First-principles data

When Mo1 Nb1 S5 Zr1 [P3m1, no. 156] is calculated with r2SCAN+rVV10, the density is 4.90 g/cm3, the energy above the lowest-energy combination of other phases is 183 meV/atom, the E_coh per atom is 5.48 eV per atom and the N(EF) is 0.43 per eV per atom. We ran r2SCAN+rVV10 on Ag1 Sb1 Se1 Te1 [P3m1, no. 156] and found that its density is 6.38 g/cm3 and its E_coh per atom is 2.91 eV per atom. When Mo1 N3 Y2 [Pnma, no. 62] is calculated with r2SCAN, the density is 6.82 g/cm3, the energy above the lowest-energy combination of other phases is 58 meV/atom and the E_coh per atom is 6.18 eV per atom. When FeZrO4 [P4/mmm] is calculated with r2SCAN+U, the density is 5.63 g/cm3, the energy above the lowest-energy combination of other phases is 328 meV/atom and the N(EF) is 0.62 per eV per atom. We ran r2SCAN+rVV10 on Cd1 I2 O1 [P21/c, no. 14] and found that its density is 5.61 g/cm3, its energy above the lowest-energy combination of other phases is 19 meV/atom and its E_coh per atom is 2.44 eV per atom. When C1 Cu2 Te3 [P-3m1, no. 164] is calculated with r2SCAN+rVV10, the density is 5.91 g/cm3, the energy above the lowest-energy combination of other phases is 61 meV/atom, the E_coh per atom is 3.90 eV per atom and the N(EF) is 0.33 per eV per atom. We ran r2SCAN on Gd3 O4 [C2/m, no. 12] and found that its density is 8.17 g/cm3, its energy above the lowest-energy combination of other phases is 40 meV/atom, its E_coh per atom is 6.85 eV per atom and its N(EF) is 0.04 per eV per atom. We ran r2SCAN+rVV10 on Ta(CN2)N [C2/m] and found that its density is 5.88 g/cm3, its energy above the lowest-energy combination of other phases is 130 meV/atom and its E_coh per atom is 6.67 eV per atom. When Be1 Ge1 Te6 W2 [P312, no. 149] is calculated with r2SCAN+rVV10, the density is 7.50 g/cm3, the energy above the lowest-energy combination of other phases is 51 meV/atom and the E_coh per atom is 4.10 eV per atom. We ran r2SCAN on ScHf2N [P2/m] and found that its density is 10.09 g/cm3, its energy above the lowest-energy combination of other phases is 36 meV/atom, its E_coh per atom is 6.45 eV per atom and its N(EF) is 0.54 per eV per atom. When Zn2HfO4 [Pnnm] is calculated with r2SCAN, the density is 7.43 g/cm3, the energy above the lowest-energy combination of other phases is 55 meV/atom and the E_coh per atom is 5.46 eV per atom. We ran r2SCAN+U on O6 Ti1 V2 [P2/c, no. 13] and found that its density is 3.90 g/cm3 and its energy above the lowest-energy combination of other phases is 9 meV/atom. We ran r2SCAN+rVV10 on H1 Re3 Se4 [Cmcm, no. 63] and found that its density is 8.92 g/cm3, its energy above the lowest-energy combination of other phases is -43 meV/atom and its E_coh per atom is 5.03 eV per atom. We ran r2SCAN on As1 Ga1 Po1 Zn1 [R3m, no. 160] and found that its density is 6.46 g/cm3, its energy above the lowest-energy combination of other phases is 81 meV/atom, its E_coh per atom is 2.64 eV per atom and its N(EF) is 0.01 per eV per atom. When SiSb4 [P-3m1] is calculated with r2SCAN+rVV10, the density is 5.94 g/cm3, the energy above the lowest-energy combination of other phases is 61 meV/atom, the E_coh per atom is 3.14 eV per atom and the N(EF) is 0.18 per eV per atom. When Fe1 O5 Pd1 Sb1 [P-1, no. 2] is calculated with r2SCAN+U+rVV10, the density is 6.66 g/cm3 and the N(EF) is 0.099 per eV per atom.